We ran DFT-r2SCAN on LiMg2Au (Fm-3m) and found that its plasma frequency anisotropy ωp,mid/ωp,max along the principal axes is 1.